Computed values

When the C_i-Pt_Si associate in c-Si (charge +1, Cs symmetry, local vibrational mode: the 2nd highest of 2) is calculated with RPBE at r2SCAN's lattice, the vibrational wavenumber in the harmonic approximation using a cell with 64 sites and a single k point is 677 cm-1.